First-principles data

NaMgFe2O4 (R-3m) was studied in r2SCAN, where its magnetic moment equals 0.00 μ_B/atom.